First-principles data

We ran DFT-r2SCAN on K₂AuBr₂Cl₂ (Cmmm) (ε_biax = -1.5% in the (001) plane) (remark: without LO-TO splitting) and found that its maximum zone-center phonon frequency (no LO-TO splitting) is 268 cm⁻¹. When the yttrium cobalt platinum boride Y₂CoPtB (P4/mmm) is calculated with DFT-r2SCAN, the lowest Γ-point phonon frequency excluding acoustic modes (imaginary reported as negative) is -34.02 cm⁻¹. When TaPt2Ag (P4/mmm) is calculated with rev-vdW-DF2, the calculated VBM–CBM gap is 0.00 eV. When Pd₂CuSn intermetallic (I4/mmm) (ε_biax = -4.5% in the (010) plane) is calculated with WC, the mean density of states in a window of roughly ±0.2 eV centred on E_F is 0.332 states/eV per atom and the Fermi-surface average of v_F is 9.254 10⁵ m/s. We ran rVV10 on AsOF (Pna2₁) (+3% strain applied along the [001] axis) (remark: doubtful: it relaxed to a cell whose proportions differ from the given one's by over 8%) and found that its cell volume per atom is 16.6 Å3/atom. When WIr₂Cu intermetallic (I4/mmm) is calculated with DFT-PBEsol, the lowest Γ-point phonon frequency excluding acoustic modes (imaginary reported as negative) is 133.5 cm⁻¹. We ran DFT-r2SCAN on Ti₃Ru₄Ir intermetallic (R3̄m) and found that its mean density of states in a window of roughly ±0.2 eV centred on E_F is 0.733 states/eV per atom. When SrCuTeF (P4/nmm) (+2.4% strain applied along the [100] axis) is calculated with r2SCANh, the calculated VBM–CBM gap is 2.31 eV.